Compound	Space group	Functional	E_mix (ref. Sr2Ag2PSb and Sr2Au2PSb, both P-6m2) [meV/atom]
Sr2AgAuPSb	Cm, #8	HSE12s	3.833